Calculations on MnCoGe [P3m1] (at 300 K) with r2SCAN (remark: metallic, and in good metals electrons carry most of the heat; the lattice part leaves out scattering by electrons, so may be too high) yield an electronic thermal conductivity at 300 K from the Wiedemann–Franz law (PBEsol) of 15 W m⁻¹ K⁻¹, a lattice thermal conductivity of 3.6 W m⁻¹ K⁻¹, a k_L (no isotope scattering) of 3.6 W m⁻¹ K⁻¹, a lattice thermal conductivity of a polycrystal with 100 nm grains of 2.9 W m⁻¹ K⁻¹, a phononic thermal diffusivity of 1.2 mm²/s, an isochoric heat capacity Cv of 3.01 MJ/(m³ K) and a heat-capacity-weighted phonon–phonon linewidth in per cent of frequency of 3.2. With r2SCAN, we obtain for Ti6Ge5 [Ibam] (at 300 K) (remark: metallic, and in good metals electrons carry most of the heat; the lattice part leaves out scattering by electrons, so may be too high) an electronic contribution to the thermal conductivity at 300 K (Wiedemann–Franz law) of 4.2 W m⁻¹ K⁻¹, a κ_L along a of 6.5 W m⁻¹ K⁻¹, a lattice thermal conductivity along [010] of 4.8 W m⁻¹ K⁻¹ and a κ_lat (c axis) of 6.5 W m⁻¹ K⁻¹. With r2SCAN, we obtain for CrB-type YGe [Cmcm, No. 63] (at T = 300 K) (remark: metallic, and in good metals electrons carry most of the heat; the lattice part leaves out scattering by electrons, so may be too high) an electronic contribution to the thermal conductivity at 300 K (Wiedemann–Franz law) of 26 W m⁻¹ K⁻¹, a κ_L along a of 19 W m⁻¹ K⁻¹, a lattice thermal conductivity along [010] of 9.0 W m⁻¹ K⁻¹ and a κ_lat (c axis) of 18 W m⁻¹ K⁻¹. With r2SCAN, we obtain for Pd2Sn [Pnma] (at 300 K) (remark: metallic, and in good metals electrons carry most of the heat; the lattice part leaves out scattering by electrons, so may be too high) an electronic contribution to the thermal conductivity at 300 K (Wiedemann–Franz law) of 38 W m⁻¹ K⁻¹, a κ_L along a of 0.84 W m⁻¹ K⁻¹, a lattice thermal conductivity along [010] of 1.1 W m⁻¹ K⁻¹ and a κ_lat (c axis) of 1.1 W m⁻¹ K⁻¹. Calculations on tetragonal Mo3B2 [P4/mbm, No. 127] (at T = 300 K) with r2SCAN (remark: metallic, and in good metals electrons carry most of the heat; the lattice part leaves out scattering by electrons, so may be too high) yield an electronic contribution to the thermal conductivity at 300 K (Wiedemann–Franz law) of 34 W m⁻¹ K⁻¹, a lattice thermal conductivity of 32 W m⁻¹ K⁻¹, a k_L (no isotope scattering) of 76 W m⁻¹ K⁻¹, a lattice thermal conductivity of a polycrystal with 100 nm grains of 17 W m⁻¹ K⁻¹, a phononic thermal diffusivity of 11 mm²/s, an isochoric heat capacity Cv of 2.90 MJ/(m³ K) and a heat-capacity-weighted phonon–phonon linewidth in per cent of frequency of 0.14. With r2SCAN, we obtain for Zr5Te4 [I4/m] (at 300 K) (remark: metallic, and in good metals electrons carry most of the heat; the lattice part leaves out scattering by electrons, so may be too high) an electronic contribution to the thermal conductivity at 300 K (Wiedemann–Franz law) of 8.9 W m⁻¹ K⁻¹, a κ_L along a of 4.1 W m⁻¹ K⁻¹, a lattice thermal conductivity along [010] of 4.1 W m⁻¹ K⁻¹ and a κ_lat (c axis) of 6.8 W m⁻¹ K⁻¹. Calculations on CoIn3 [P42/mnm] (at 300 K) with r2SCAN (remark: metallic, and in good metals electrons carry most of the heat; the lattice part leaves out scattering by electrons, so may be too high) yield an electronic contribution to the thermal conductivity at 300 K (Wiedemann–Franz law) of 17 W m⁻¹ K⁻¹, a κ_L along a of 2.0 W m⁻¹ K⁻¹, a lattice thermal conductivity along [010] of 2.0 W m⁻¹ K⁻¹ and a κ_lat (c axis) of 1.6 W m⁻¹ K⁻¹. Calculations on TiAl2 [Cmmm] (at 300 K) with r2SCAN (remark: metallic, and in good metals electrons carry most of the heat; the lattice part leaves out scattering by electrons, so may be too high) yield an electronic contribution to the thermal conductivity at 300 K (Wiedemann–Franz law) of 45 W m⁻¹ K⁻¹, a lattice thermal conductivity of 26 W m⁻¹ K⁻¹, a k_L (no isotope scattering) of 29 W m⁻¹ K⁻¹, a lattice thermal conductivity of a polycrystal with 100 nm grains of 19 W m⁻¹ K⁻¹, a phononic thermal diffusivity of 12 mm²/s, an isochoric heat capacity Cv of 2.30 MJ/(m³ K) and a heat-capacity-weighted phonon–phonon linewidth in per cent of frequency of 0.34. As measured, Cu2GeTe3 (phase not stated) has a thermal conductivity of 13 W/(m K) (sample with excess Te). Calculations on Cu2GeTe3 [Imm2] (at 300 K) with r2SCAN+rVV10 (remark: metallic, and in good metals electrons carry most of the heat; the lattice part leaves out scattering by electrons, so may be too high) yield an electronic thermal conductivity at 300 K from the Wiedemann–Franz law (PBEsol+SOC) of 9.8 W m⁻¹ K⁻¹, a lattice thermal conductivity of 9.8 W m⁻¹ K⁻¹, a k_L (no isotope scattering) of 10 W m⁻¹ K⁻¹, a lattice thermal conductivity of a polycrystal with 100 nm grains of 4.8 W m⁻¹ K⁻¹, a phononic thermal diffusivity of 6.5 mm²/s, an isochoric heat capacity Cv of 1.51 MJ/(m³ K) and a heat-capacity-weighted phonon–phonon linewidth in per cent of frequency of 1.2. Measurements on TiSi (Pnma) find a thermal conductivity of 17.2 W/(m K) (298 K). Calculations on FeB-type titanium monosilicide (at T = 300 K) with r2SCAN (remark: metallic, and in good metals electrons carry most of the heat; the lattice part leaves out scattering by electrons, so may be too high) yield an electronic contribution to the thermal conductivity at 300 K (Wiedemann–Franz law) of 35 W m⁻¹ K⁻¹, a κ_L along a of 26 W m⁻¹ K⁻¹, a lattice thermal conductivity along [010] of 31 W m⁻¹ K⁻¹ and a κ_lat (c axis) of 27 W m⁻¹ K⁻¹. Calculations on orthorhombic Ir2Si [Pnma, No. 62] (at T = 300 K) with r2SCAN (remark: metallic, and in good metals electrons carry most of the heat; the lattice part leaves out scattering by electrons, so may be too high) yield an electronic contribution to the thermal conductivity at 300 K (Wiedemann–Franz law) of 16 W m⁻¹ K⁻¹, a lattice thermal conductivity of 5.9 W m⁻¹ K⁻¹, a k_L (no isotope scattering) of 5.9 W m⁻¹ K⁻¹, a lattice thermal conductivity of a polycrystal with 100 nm grains of 4.3 W m⁻¹ K⁻¹, a phononic thermal diffusivity of 2.1 mm²/s, an isochoric heat capacity Cv of 2.81 MJ/(m³ K) and a heat-capacity-weighted phonon–phonon linewidth in per cent of frequency of 1.5. Measurements on WB (I41/amd) find a thermal conductivity of 46.89 W/(m K). With r2SCAN, we obtain for α-WB [I41/amd] (at 300 K) (remark: metallic, and in good metals electrons carry most of the heat; the lattice part leaves out scattering by electrons, so may be too high) an electronic contribution to the thermal conductivity at 300 K (Wiedemann–Franz law) of 49 W m⁻¹ K⁻¹, a lattice thermal conductivity of 30 W m⁻¹ K⁻¹, a k_L (no isotope scattering) of 33 W m⁻¹ K⁻¹, a lattice thermal conductivity of a polycrystal with 100 nm grains of 15 W m⁻¹ K⁻¹, a phononic thermal diffusivity of 10 mm²/s, an isochoric heat capacity Cv of 3.00 MJ/(m³ K) and a heat-capacity-weighted phonon–phonon linewidth in per cent of frequency of 0.83. Calculations on MnGaGe [P4/nmm] (at 300 K) with r2SCAN (remark: metallic, and in good metals electrons carry most of the heat; the lattice part leaves out scattering by electrons, so may be too high) yield an electronic thermal conductivity at 300 K from the Wiedemann–Franz law (PBEsol) of 8.3 W m⁻¹ K⁻¹, a κ_L along a of 4.9 W m⁻¹ K⁻¹, a lattice thermal conductivity along [010] of 4.9 W m⁻¹ K⁻¹ and a κ_lat (c axis) of 5.8 W m⁻¹ K⁻¹. With r2SCAN, we obtain for A15 Mo3Pt [Pm-3n, No. 223] (at T = 300 K) (remark: metallic, and in good metals electrons carry most of the heat; the lattice part leaves out scattering by electrons, so may be too high) an electronic thermal conductivity at 300 K from the Wiedemann–Franz law (PBEsol+SOC) of 11 W m⁻¹ K⁻¹, a lattice thermal conductivity of 11 W m⁻¹ K⁻¹, a k_L (no isotope scattering) of 11 W m⁻¹ K⁻¹, a lattice thermal conductivity of a polycrystal with 100 nm grains of 7.3 W m⁻¹ K⁻¹, a phononic thermal diffusivity of 4.1 mm²/s, an isochoric heat capacity Cv of 2.54 MJ/(m³ K) and a heat-capacity-weighted phonon–phonon linewidth in per cent of frequency of 0.79. With r2SCAN, we obtain for Hf3Ge2 [P4/mbm] (at 300 K) (remark: metallic, and in good metals electrons carry most of the heat; the lattice part leaves out scattering by electrons, so may be too high) an electronic contribution to the thermal conductivity at 300 K (Wiedemann–Franz law) of 16 W m⁻¹ K⁻¹, a lattice thermal conductivity of 12 W m⁻¹ K⁻¹, a k_L (no isotope scattering) of 12 W m⁻¹ K⁻¹, a lattice thermal conductivity of a polycrystal with 100 nm grains of 6.5 W m⁻¹ K⁻¹, a phononic thermal diffusivity of 5.6 mm²/s, an isochoric heat capacity Cv of 2.11 MJ/(m³ K) and a heat-capacity-weighted phonon–phonon linewidth in per cent of frequency of 0.43. Calculations on tetragonal Nb4N5 [I4/m, No. 87] (at T = 300 K) with r2SCAN (remark: metallic, and in good metals electrons carry most of the heat; the lattice part leaves out scattering by electrons, so may be too high) yield an electronic contribution to the thermal conductivity at 300 K (Wiedemann–Franz law) of 6.7 W m⁻¹ K⁻¹, a κ_L along a of 14 W m⁻¹ K⁻¹, a lattice thermal conductivity along [010] of 14 W m⁻¹ K⁻¹ and a κ_lat (c axis) of 18 W m⁻¹ K⁻¹. Calculations on orthorhombic SrNbO3 [Pnma, No. 62] (at T = 300 K) with r2SCAN (remark: metallic, and in good metals electrons carry most of the heat; the lattice part leaves out scattering by electrons, so may be too high) yield an electronic contribution to the thermal conductivity at 300 K (Wiedemann–Franz law) of 67 W m⁻¹ K⁻¹, an intragrain lattice thermal conductivity along a for a grain size of 100 nm of 4.1 W m⁻¹ K⁻¹, a grain-interior phonon thermal conductivity parallel to b at 100 nm grain size of 4.0 W m⁻¹ K⁻¹ and a grain-interior phonon thermal conductivity parallel to c at 100 nm grain size of 3.9 W m⁻¹ K⁻¹. In experiments on Nb4AlC3 (P63/mmc), the thermal conductivity is 21.2 W/(m K) (ceramic, in the basal plane, highly oriented (textured) sample) and the thermal conductivity is 14.1 W/(m K) (ceramic, along c, highly oriented (textured) sample). With r2SCAN, we obtain for Nb4AlC3 MAX phase (at T = 300 K) (remark: metallic, and in good metals electrons carry most of the heat; the lattice part leaves out scattering by electrons, so may be too high) an electronic contribution to the thermal conductivity at 300 K (Wiedemann–Franz law) of 17 W m⁻¹ K⁻¹, a κ_L along a of 68 W m⁻¹ K⁻¹, a lattice thermal conductivity along [010] of 68 W m⁻¹ K⁻¹ and a κ_lat (c axis) of 19 W m⁻¹ K⁻¹. As measured, Ti6O (phase not stated) has a thermal conductivity of 4.39 W/(m K) (300 to 1100 K). With r2SCAN, we obtain for trigonal Ti6O [P-31m, No. 162] (at T = 300 K) (remark: metallic, and in good metals electrons carry most of the heat; the lattice part leaves out scattering by electrons, so may be too high) an electronic contribution to the thermal conductivity at 300 K (Wiedemann–Franz law) of 11 W m⁻¹ K⁻¹, a κ_L along a of 14 W m⁻¹ K⁻¹, a lattice thermal conductivity along [010] of 14 W m⁻¹ K⁻¹ and a κ_lat (c axis) of 17 W m⁻¹ K⁻¹. With r2SCAN, we obtain for D023 Pd3In (at T = 300 K) (remark: metallic, and in good metals electrons carry most of the heat; the lattice part leaves out scattering by electrons, so may be too high) an electronic contribution to the thermal conductivity at 300 K (Wiedemann–Franz law) of 85 W m⁻¹ K⁻¹, a lattice thermal conductivity of 5.5 W m⁻¹ K⁻¹, a k_L (no isotope scattering) of 5.6 W m⁻¹ K⁻¹, a lattice thermal conductivity of a polycrystal with 100 nm grains of 4.6 W m⁻¹ K⁻¹, a phononic thermal diffusivity of 2.2 mm²/s, an isochoric heat capacity Cv of 2.50 MJ/(m³ K) and a heat-capacity-weighted phonon–phonon linewidth in per cent of frequency of 2.3. Calculations on RuSn2 [I4/mcm] (at 300 K) with r2SCAN (remark: metallic, and in good metals electrons carry most of the heat; the lattice part leaves out scattering by electrons, so may be too high) yield an electronic contribution to the thermal conductivity at 300 K (Wiedemann–Franz law) of 38 W m⁻¹ K⁻¹, a κ_L along a of 2.6 W m⁻¹ K⁻¹, a lattice thermal conductivity along [010] of 2.6 W m⁻¹ K⁻¹ and a κ_lat (c axis) of 2.4 W m⁻¹ K⁻¹. Calculations on TaRu3 [P-6m2] (at 300 K) with r2SCAN (remark: metallic, and in good metals electrons carry most of the heat; the lattice part leaves out scattering by electrons, so may be too high) yield an electronic contribution to the thermal conductivity at 300 K (Wiedemann–Franz law) of 32 W m⁻¹ K⁻¹, a lattice thermal conductivity of 13 W m⁻¹ K⁻¹, a k_L (no isotope scattering) of 14 W m⁻¹ K⁻¹, a lattice thermal conductivity of a polycrystal with 100 nm grains of 10 W m⁻¹ K⁻¹, a phononic thermal diffusivity of 4.8 mm²/s, an isochoric heat capacity Cv of 2.68 MJ/(m³ K) and a heat-capacity-weighted phonon–phonon linewidth in per cent of frequency of 0.76. Calculations on orthorhombic Zr2S [Pnnm, No. 58] (at T = 300 K) with r2SCAN (remark: metallic, and in good metals electrons carry most of the heat; the lattice part leaves out scattering by electrons, so may be too high) yield an electronic thermal conductivity at 300 K from the Wiedemann–Franz law (PBEsol) of 6.1 W m⁻¹ K⁻¹, a lattice thermal conductivity of 7.5 W m⁻¹ K⁻¹, a k_L (no isotope scattering) of 7.8 W m⁻¹ K⁻¹, a lattice thermal conductivity of a polycrystal with 100 nm grains of 4.5 W m⁻¹ K⁻¹, a phononic thermal diffusivity of 3.7 mm²/s, an isochoric heat capacity Cv of 2.04 MJ/(m³ K) and a heat-capacity-weighted phonon–phonon linewidth in per cent of frequency of 0.68. Experiment gives Mo2C (hexagonal, P63/mmc) a thermal conductivity of 22 W/(m K). With r2SCAN, we obtain for Mo2C [P-31m] (at 300 K) (remark: metallic, and in good metals electrons carry most of the heat; the lattice part leaves out scattering by electrons, so may be too high) an electronic contribution to the thermal conductivity at 300 K (Wiedemann–Franz law) of 15 W m⁻¹ K⁻¹, a lattice thermal conductivity of 17 W m⁻¹ K⁻¹, a k_L (no isotope scattering) of 24 W m⁻¹ K⁻¹, a lattice thermal conductivity of a polycrystal with 100 nm grains of 9.9 W m⁻¹ K⁻¹, a phononic thermal diffusivity of 6.4 mm²/s, an isochoric heat capacity Cv of 2.63 MJ/(m³ K) and a heat-capacity-weighted phonon–phonon linewidth in per cent of frequency of 0.19. Calculations on YGe2 [Cmmm] (at 300 K) with r2SCAN (remark: metallic, and in good metals electrons carry most of the heat; the lattice part leaves out scattering by electrons, so may be too high) yield an electronic contribution to the thermal conductivity at 300 K (Wiedemann–Franz law) of 13 W m⁻¹ K⁻¹, a κ_L along a of 1.6 W m⁻¹ K⁻¹, a lattice thermal conductivity along [010] of 0.72 W m⁻¹ K⁻¹ and a κ_lat (c axis) of 2.1 W m⁻¹ K⁻¹. With r2SCAN, we obtain for trigonal V6C5 (at T = 300 K) (remark: metallic, and in good metals electrons carry most of the heat; the lattice part leaves out scattering by electrons, so may be too high) an electronic thermal conductivity at 300 K from the Wiedemann–Franz law (PBEsol) of 13 W m⁻¹ K⁻¹, a lattice thermal conductivity of 48 W m⁻¹ K⁻¹, a k_L (no isotope scattering) of 48 W m⁻¹ K⁻¹, a lattice thermal conductivity of a polycrystal with 100 nm grains of 19 W m⁻¹ K⁻¹, a phononic thermal diffusivity of 17 mm²/s, an isochoric heat capacity Cv of 2.89 MJ/(m³ K) and a heat-capacity-weighted phonon–phonon linewidth in per cent of frequency of 0.31. With r2SCAN, we obtain for tetragonal HfZrC2 [P4/mmm, No. 123] (at T = 300 K) (remark: metallic, and in good metals electrons carry most of the heat; the lattice part leaves out scattering by electrons, so may be too high) an electronic contribution to the thermal conductivity at 300 K (Wiedemann–Franz law) of 44 W m⁻¹ K⁻¹, a κ_L along a of 42 W m⁻¹ K⁻¹, a lattice thermal conductivity along [010] of 42 W m⁻¹ K⁻¹ and a κ_lat (c axis) of 30 W m⁻¹ K⁻¹. With r2SCAN, we obtain for VAu4 [I4/m] (at 300 K) (remark: metallic, and in good metals electrons carry most of the heat; the lattice part leaves out scattering by electrons, so may be too high) an electronic thermal conductivity at 300 K from the Wiedemann–Franz law (PBEsol) of 15 W m⁻¹ K⁻¹, a κ_L along a of 2.1 W m⁻¹ K⁻¹, a lattice thermal conductivity along [010] of 2.1 W m⁻¹ K⁻¹ and a κ_lat (c axis) of 2.4 W m⁻¹ K⁻¹. In the lab, Cu3Sn (phase not stated) shows a thermal conductivity of 70.4 W/(m K). Calculations on hexagonal Cu3Sn [P63/mmc, No. 194] (at T = 300 K) with r2SCAN (remark: metallic, and in good metals electrons carry most of the heat; the lattice part leaves out scattering by electrons, so may be too high) yield an electronic contribution to the thermal conductivity at 300 K (Wiedemann–Franz law) of 100 W m⁻¹ K⁻¹, a κ_L along a of 1.5 W m⁻¹ K⁻¹, a lattice thermal conductivity along [010] of 1.5 W m⁻¹ K⁻¹ and a κ_lat (c axis) of 2.8 W m⁻¹ K⁻¹. With r2SCAN, we obtain for tetragonal Ta2Co [I4/mcm, No. 140] (at T = 300 K) (remark: metallic, and in good metals electrons carry most of the heat; the lattice part leaves out scattering by electrons, so may be too high) an electronic contribution to the thermal conductivity at 300 K (Wiedemann–Franz law) of 15 W m⁻¹ K⁻¹, a κ_L along a of 14 W m⁻¹ K⁻¹, a lattice thermal conductivity along [010] of 14 W m⁻¹ K⁻¹ and a κ_lat (c axis) of 28 W m⁻¹ K⁻¹. With r2SCAN, we obtain for tetragonal Nb5Ge3 [I4/mcm, No. 140] (at T = 300 K) (remark: metallic, and in good metals electrons carry most of the heat; the lattice part leaves out scattering by electrons, so may be too high) an electronic contribution to the thermal conductivity at 300 K (Wiedemann–Franz law) of 21 W m⁻¹ K⁻¹, a lattice thermal conductivity of 12 W m⁻¹ K⁻¹, a k_L (no isotope scattering) of 13 W m⁻¹ K⁻¹, a lattice thermal conductivity of a polycrystal with 100 nm grains of 7.6 W m⁻¹ K⁻¹, a phononic thermal diffusivity of 5.4 mm²/s, an isochoric heat capacity Cv of 2.28 MJ/(m³ K) and a heat-capacity-weighted phonon–phonon linewidth in per cent of frequency of 0.31. With r2SCAN, we obtain for α-diplatinum silicide (at T = 300 K) (remark: metallic, and in good metals electrons carry most of the heat; the lattice part leaves out scattering by electrons, so may be too high) an electronic contribution to the thermal conductivity at 300 K (Wiedemann–Franz law) of 170 W m⁻¹ K⁻¹, a lattice thermal conductivity of 18 W m⁻¹ K⁻¹, a k_L (no isotope scattering) of 19 W m⁻¹ K⁻¹, a lattice thermal conductivity of a polycrystal with 100 nm grains of 13 W m⁻¹ K⁻¹, a phononic thermal diffusivity of 7.5 mm²/s, an isochoric heat capacity Cv of 2.46 MJ/(m³ K) and a heat-capacity-weighted phonon–phonon linewidth in per cent of frequency of 1.1.